{"formula": "clean Ir(111) surface", "case": "Cl atom (in ClSi; bonded to Si) of reacted SiCl2 (split into ClSi (on Ir) and Cl (on Ir)), areal coverage of 0.98 per square nanometer", "xc": "RPBE ΔSCF on r2SCAN+rVV10 geometries", "remark": "not checked against measurements; other products may be lower", "core-level Cl 2p3/2 binding-energy shift (relative to Cl bonded to Si in gaseous SiCl2, after adding the adsorbate-free surface's work function) [eV]": -1.57}
{"formula": "the reaction BC* → B* + C* on Al/Co-terminated CoAl(110)", "xc": "rev-vdW-DF2", "remark": "not checked against measurements", "reaction energy (each species adsorbed separately) [eV]": -0.58}